First-principles data

clean (100) surface of TiN, WOCl4 adsorbed on a full inhibitor layer of aniline (bound by aniline → C6H6N* + ½ H2; 4.5 per nm²), less one molecule per cell,, lateral cell area: 1.78 nm² | transition-state theory on r2SCAN+rVV10 (remark: not checked against measurements; with estimated vibrations) | Arrhenius activation energy of molecular desorption (400 °C): 3.48 eV | log10 of the prefactor of molecular desorption in s⁻¹ (400 °C): 18.8 | log10 of the rate constant of molecular desorption in s⁻¹ (250 °C): -14.8 | log10 of the rate constant of molecular desorption in s⁻¹ (400 °C): -7.3 | log10 of the rate constant of molecular desorption in s⁻¹ (550 °C): -2.6
amorphous HfO2 with a surface F density of 6.7 nm⁻², reaction F* + HfCl4 → Cl* + HfFCl3 at a full inhibitor layer of aniline (bound by aniline → aniline*; 3.3 per nm²), lateral cell area: 1.19 nm² | ωB97M-V//r2SCAN+rVV10 (remark: not checked against measurements; one patch of a glass that a learned potential made; the slab has a lower form) | reaction energy (from the separated reactants to the adsorbed products): -0.74 eV | reaction energy (from the separated reactants to the separated products): -0.08 eV